Calculated properties

La6Co2C (C2/m, No. 12) was studied in r2SCAN+rVV10, where its principal EFG component Vzz at the Co site equals 9.14 ×10²¹ V/m², its (Vxx − Vyy)/Vzz at the Co site equals 0.25, its absolute value of the nuclear quadrupole coupling constant of cobalt equals 92.8 MHz, its highest Co NQR frequency equals 19.8 MHz, its principal EFG component Vzz at the C site equals -1.26 ×10²¹ V/m² and its (Vxx − Vyy)/Vzz at the C site equals 0.15.
Nb on V's site in V2O3(SeO4)2 (C2/c) (in equilibrium with the phases into which the crystal would decompose) was studied in r2SCAN with HSE06 band edges, where its ΔEf(q = +1) with the Fermi energy at the VBM equals -0.56 eV and its ΔEf(q = 0) with the Fermi energy at the VBM equals 0.30 eV.
Within r2SCAN, Sr3GaAl (Pmmn, No. 59) is found to have a Sr 4d contribution to N(EF) in states per eV per Sr atom of 0.45, a Ga 4s contribution to N(EF) in states per eV per Ga atom of 0.016, a Ga 4p contribution to N(EF) in states per eV per Ga atom of 0.32 and an Al 3p contribution to N(EF) in states per eV per Al atom of 0.34.
Li2PdH5 (Cmcm, No. 63) was studied in r2SCAN, where its T_lum (film thickness 10 nm) equals 72 %.
Within r2SCAN, N20Si29Zr51 glass (remark: a learned potential made the glass) is found to have an elastic modulus (E) of 127.502 GPa.
Within r2SCAN, Mg4IrAu3 (P4/mmm, No. 123) is found to have a principal EFG component Vzz at the Ir site of 9.08 ×10²¹ V/m², a (Vxx − Vyy)/Vzz at the Ir site of 0.00, an absolute value of the nuclear quadrupole coupling constant of iridium of 179 MHz and a highest Ir NQR frequency of 89.6 MHz.
Sc6FeIr5 (Immm, No. 71) was studied in r2SCAN, where its NN Sc–Ir separation equals 2.77 Å and its NN Sc–Fe separation equals 2.78 Å.
Within r2SCAN, LuNpON (Pmma) is found to have a Lu 5d contribution to N(EF) in states per eV per Lu atom of 0.11, a Lu 4f contribution to N(EF) in states per eV per Lu atom of 0.002, a Np 6d contribution to N(EF) in states per eV per Np atom of 0.24, a Np 5f contribution to N(EF) in states per eV per Np atom of 0.25, an O 2p contribution to N(EF) in states per eV per O atom of 0.034 and a N 2p contribution to N(EF) in states per eV per N atom of 0.029.
MnSe (P63mc) was studied in r2SCAN + SOC, where its anisotropy constant K equals 0.021 MJ/m³ and its magnetic anisotropy ΔE equals 0.0067 meV per magnetic atom.
Within r2SCAN, NbVCoPt (Pmmm, No. 47) is found to have a principal EFG component Vzz at the Pt site of -7.03 ×10²¹ V/m² and a (Vxx − Vyy)/Vzz at the Pt site of 0.05.
Within r2SCAN, Ca3NS (C2/c) is found to have an electron effective mass mn* (density of states) of 2.2 m0, a conduction band effective density of states Nc at 300 K of 7.9e+19 cm⁻³, a separation between the lowest conduction band and the next one of the same spin of 0.18 eV, a hole mass of 7.1 m0, a DOS effective mass m*_DOS (holes) of 6.3 m0 and a 300 K effective density of valence-band states NV of 4e+20 cm⁻³.
Within r2SCAN, KCdZn2(BO3)2F (P-31c, No. 163) (T/K = 300) is found to have a median free path ℓ of the phonons that carry heat of 19 nm and a τ_median of heat-conducting phonons of 5.6 ps.